Computed values

- surface reaction MoCl₅_ads → MoCl₄_ads + Cl_ads on Mo(110) with 14.3 × 10¹⁴ cm⁻² of preadsorbed Al, 1.12 nm² surface supercell: optB88-vdW//rev-vdW-DF2 (remark: the same calculation in rev-vdW-DF2 missed its lab check on clean surfaces' barriers; the clean surface's value is doubtful) energy of the transition state less that on the clean surface, both relative to the gas 2.04 eV
- the reaction Ru(CH2CHCHCH2)(PhEt)* → Ru(cyclo[C(CH2CH2)CHCHCHCHCH])(CH2CHCHCH2)* + H* on Ru(10-15) precovered with 11.8 H per nm², 1.69 nm² cell, PhEt: ethylbenzene: r²SCAN+rVV10//rev-vdW-DF2 (remark: the same calculation in rev-vdW-DF2 missed its lab check on clean surfaces' barriers; it binds differently on the clean surface) energy of the transition state less that on the clean surface, both relative to the gas 2.00 eV